Q: What does LDA give for Sc4Ge3 in I-43d, #220 (remark: doubtful: the average over energy may be far from the value at the Fermi level itself, and can even change the other way)?
A: The DOS within ~0.4 eV of EF is 0.504 states/eV per atom.